amorphous InGaZnO4 (cooled at 270 K/ps), O atom (of a hydroxyl; neighbours Zn at 1.96 Å (which has 4 O), Zn at 1.99 Å (4 O), Zn at 2.16 Å (5 O); H at 0.990 Å; 0.99 Å from the defect) at an O vacancy holding two H (charge +2; as one H on metal and a hydroxyl; the missing O was bonded to 2 Ga and 1 Zn; nearest metals Ga at 1.8 Å, Zn at 1.9 Å, Ga at 2.4 Å, In at 2.8 Å and Zn at 3.6 Å); r2SCAN ΔSCF (remark: a learned potential made the glass; includes a lasting rearrangement of the glass; without the cell's charged background, about 0.2 eV higher per unit of positive charge); ΔEB(O 1s) with respect to the pristine-film O average 2.05 eV